DFT results

HSE06 hybrid DFT run on PtSnTe in Pca2₁, #29 finished: calculated E_gap = 0.2 eV
r2SCAN meta-GGA run on LiH₄BO₄ (lithium tetrahydroxyborate) in I4̄, #82 finished: ρ = 1.86 g/cc, energy relative to the most stable decomposition products = 45 meV per atom, cohesive energy (E_coh) = 4.44 eV/atom; vs lab value: LiH4BO4 (Pbca): density = 1.8 g/cm³ (298 K)
r2SCAN+rVV10 run on Eu2OI2 in P-3m1 finished: maximum on-site magnetic moment = 6.74 μ_B, magnetisation μ_0M = 1.13 T, magnitude of the spin polarisation of the Fermi-level density of states = 100 %, energy by which FM order is favored over the best competing order = 0.0 meV per magnetic atom
r2SCAN+rVV10 run on Hg₄B₆O₁₁ in Cm, #8 finished: net spin moment = 0.0 Bohr magnetons per atom
r2SCAN, from the optical spectrum run on LaAuAl in Imm2, wavelength: 633, thickness: 10 finished: intraband plasma energy ħω_p = 2.96 eV
r2SCAN+U run on SrCrTeO6 in Cc finished: maximum on-site magnetic moment = 1.68 μ_B, magnetisation μ_0M = 0.00 T, energy by which FM order is favored over the best competing order = -2 meV per magnetic atom
r2SCAN meta-GGA run on SrPt3Be2 in P6/mmm finished: cell volume per atom = 16 Å^3/atom
r2SCAN meta-GGA run on Fe(OH)₂F in C222₁, #20 finished: maximum on-site magnetic moment = 3.79 μ_B, magnetisation μ_0M = 0.00 T, energy by which FM order is favored over the best competing order = -194 meV per magnetic atom
HSE06 hybrid DFT run on YRe₃O₁₂ in P6₃/m, #176 finished: net spin moment = 0.0 Bohr magnetons per atom
r2SCAN meta-GGA run on Cr₂Be₃Si in P6₃/mmc, #194, no spin finished: shear modulus = 165 GPa, elastic modulus = 391 GPa
GGA-PBE run on VMnSi₄ in P4/mmm, #123, no spin finished: ρ = 4.95 g/cc, cohesive energy (E_coh) = 4.96 eV/atom, density of states at the Fermi energy = 0.69 per eV per atom
r2SCAN meta-GGA run on AgO in P42/mmc finished: ΔH_f = -0.2 eV/atom; vs lab value: AgO (P21/c): formation enthalpy = -0.06291 eV/atom